Simulation summary

Na₄Ag₂AsP (space group Amm2) by r2SCAN meta-GGA (remark: without LO-TO splitting) => highest phonon wavenumber at q = 0 (without LO–TO splitting) 311 cm⁻¹
tellurium trioxide (space group Pnma), mobile holes (h⁺) by r2SCAN + spin-orbit coupling => maximum S²σ/τ at 300 K 18 ×10¹⁰ W/(m K² s), maximum S²σ/τ at 600 K 31 ×10¹⁰ W/(m K² s), maximum S²σ/τ at 900 K 34 ×10¹⁰ W/(m K² s)
Cu₂MoO₄ (space group Fddd), mobile holes (h⁺) by HSE06 + spin-orbit coupling => Seebeck coefficient at 300 K and a carrier concentration of 1e+18 cm⁻³ 539 μV K⁻¹, Seebeck coefficient at 300 K and a carrier concentration of 1e+19 cm⁻³ 342 μV K⁻¹, Seebeck coefficient at 300 K and a carrier concentration of 1e+20 cm⁻³ 158 μV K⁻¹, Seebeck coefficient at 300 K and a carrier concentration of 1e+21 cm⁻³ 44 μV K⁻¹
K₅Li₂EuF₁₀ (space group Pnma) by r2SCAN meta-GGA => average second-order on-site IFC of K atoms 50 N/m, average second-order on-site IFC of Li atoms 107 N/m, average second-order on-site IFC of Eu atoms 242 N/m, average second-order on-site IFC of F atoms 73 N/m
matlockite-type SrBrF (space group P4/nmm), at 300 K by r2SCAN meta-GGA => 3rd-order/2nd-order force ratio in percent for thermal displacements with classical statistics 18, 4ph percentage of the scattering rate of heat-carrying modes 14, tunnelling contribution as a percentage of thermal conductivity 5
La₃YV₄O₁₆ (space group C222) by r2SCAN meta-GGA => static dielectric constant ε0 12
RuSbS (space group P2₁/c) by r2SCAN meta-GGA => percentage change in lattice constant a for a volume change of 1% 0.34, per cent change in b-axis length for a unit-cell volume change of 1 per cent 0.31, per cent change in c-axis length for a unit-cell volume change of 1 per cent 0.34
ZnGa2Se3S (space group P1) by r2SCAN meta-GGA => specific heat cv at 298 K 0.343 J/g·K